[rev-vdW-DF2] reaction 5 MoH2Cp2(g) + 3/2 Si2H6(g) → Mo5Si3(s) + 10 CpH(g) + 9/2 H2(g) (remark: this method missed its lab check, putting depositions too far uphill): reaction energy (electronic) = -2.77 eV, ΔG_rxn (200 °C, each gas at 1 bar) = -8.24 eV, ΔG_rxn (300 °C, each gas at 1 bar) = -9.42 eV, ΔG_rxn (400 °C, each gas at 1 bar) = -10.56 eV
[LAK on r2SCAN geometries] amorphous indium zinc oxide with an atomic In:Zn ratio of 2:1, O atom (bonded to 3 In and 1 Zn; 3.31 Å from the defect) at an O vacancy with one H 3.7 Å away (charge -1; as H on metal; the missing O was bonded to 1 In and 2 Zn; the metals nearest to the vacant site are Zn at 1.7 Å, In at 1.8 Å, Zn at 1.8 Å, Zn at 3.0 Å and In at 3.4 Å) (remark: such values missed their lab check; a learned potential made the glass; it may ionize in a larger cell; metals trap two of the electrons, and in HSE06 such forms are almost never as stable as charge +1): ¹⁷O quadrupole coupling C_Q (eQV_zz/h) = 2.98 MHz